Computed values

Within r²SCAN, WLa2N4 in Fddd, #70 (at 300 K) is found to have a κ_ph ∥ a of 5.2 W m⁻¹ K⁻¹, a b-axis lattice thermal conductivity of 6.1 W m⁻¹ K⁻¹ and a phonon thermal conductivity parallel to c of 6.2 W m⁻¹ K⁻¹.
Sb2S3 in R-3m, #166 was studied in HSE06 + SOC, where its intrinsic S_aa(600 K) equals -302 uV/K, its intrinsic S_aa(900 K) equals -185 uV/K, its Seebeck tensor component S_cc at 600 K without doping equals 616 uV/K and its Seebeck tensor component S_cc at 900 K without doping equals 556 uV/K.
Within r²SCAN, LaCO3F in P-62m, #189 (remark: without LO-TO splitting) is found to have a highest Γ-point phonon frequency of 1466 1/cm.
ScGa3N4 in Cm was studied in r²SCAN, where its temperature coefficient of the valence band edge at room temperature (fixed lattice) equals 0.24 meV/K, its VBM ZPR (fixed lattice) equals 138 meV and its VBM renormalization at room temperature without thermal expansion equals 183 meV.
Pd2YGe2 in I4/mmm, #139 was studied in r²SCAN, where its phonon cutoff energy equals 33 meV.
Within r2SCAN+rVV10, beta-TeI (at 300 K) is found to have a phonon frequency at which cumulative κ_lat reaches 50% of the total of 34 1/cm and a phonon frequency at which cumulative κ_lat reaches 90% of the total of 127 1/cm.
InZnAgF6 in P-31c, #163 was studied in r²SCAN, where its static dielectric constant ε_0 equals 6.5.
Within r2SCAN+U, NiV2O6 in C2/c is found to have a pressure derivative of the highest mode frequency of 5.2 cm-1/GPa, a γ_i of the highest-frequency mode of 0.38, a minimum mode Grüneisen parameter for frequencies at or above 50 cm-1 of -3.1 and a modulus of volume elasticity of 70 GPa.